Calculations on Fe substituting for Pt (11-fold site) in Pt2Si in P31m (1 in 18) with rev-vdW-DF2 (remark: doubtful: it includes the strain energy of another functional's geometry) yield a substitution energy of 0.75 eV.
With MACE-MPA-0 (machine-learned potential), we obtain for a Sn substitutional on Mo (SnMo) in γ-MoC (substitution level 1/18) a substitution energy of 4.29 eV.
Calculations on an Ag substitutional on Hf (AgHf) (13-fold site) in Hf5Te4 in No. 87 (substitution level 1/15) with DFT (PBEsol) yield a substitution energy of 1.70 eV.
With r²SCAN+D3(BJ)-ATM, we obtain for a Ba substitutional on Rb (BaRb) in Mo2LaRbO8 in No. 126 (substitution level 1/4) a substitution energy of -1.07 eV.
Calculations on a C substitutional on S (CS) in kesterite-type SnZnCu2S4 (substitution level 1/16) with DFT (r2SCAN) yield a substitution energy of 4.26 eV.
Calculations on a W substitutional on In (WIn) in rock-salt InSe (substitution level 1/16) with PET-OMat-S (machine-learned potential) yield a substitution energy of 1.62 eV.
Calculations on a Sr substitutional on La (SrLa) (site 1 of 2) in PtLa6Se5 in No. 12 (substitution level 1/18) with DFT (r2SCAN) yield a substitution energy of 0.26 eV.
With r²SCAN+rVV10, we obtain for a Ga substitutional on Pt (GaPt) in Ni3Pt2 in No. 139 (substitution level 1/10) a substitution energy of -1.12 eV.
With r²SCAN+D3(BJ)-ATM, we obtain for a Se substitutional on N (SeN) (next to 3 Be and 1 P) in Be2PN3 in No. 36 (substitution level 1/18) a substitution energy of 6.97 eV.
Calculations on Be substituting for Al (site 1 of 3) in Ga5Al3As7Sb in Pm (1 in 6) with MS-PBEl (remark: doubtful: it includes the strain energy of another functional's geometry) yield a substitution energy of 0.98 eV.
With DFT (PBEsol), we obtain for a Cu substitutional on Ge (CuGe) in Al4Ga3Ba2Ge in No. 115 (substitution level 1/4) a substitution energy of 0.40 eV.
With DFT (PBEsol), we obtain for a Ga substitutional on B (GaB) (site 3 of 3) in GdB4 in No. 127 (substitution level 1/32) a substitution energy of 2.94 eV.
Calculations on Si substituting for Al (site 1 of 2) in RuNiCu2Al4 in Amm2 (1 in 16) with BEEF-vdW (remark: doubtful: it includes the strain energy of another functional's geometry) yield a substitution energy of 0.69 eV.
With vdW-DF3-opt2, we obtain for a K substitutional on La (KLa) in Al2Fe2La2C in No. 12 (substitution level 1/8) (remark: doubtful: it includes the strain energy of another functional's geometry) a substitution energy of 2.83 eV.
Calculations on a Si substitutional on Ge (Si_Ge) in V6GeSb in No. 200 (substitution level 1/4) with SevenNet-0 (machine-learned potential) yield a substitution energy of -0.63 eV.
Calculations on a Fe substitutional on Ni (FeNi) (12-fold site) in ordered Ni2Ge0.5Si0.5 in No. 99 (substitution level 1/16) with hybrid DFT (HSE06) yield a substitution energy of 2.40 eV.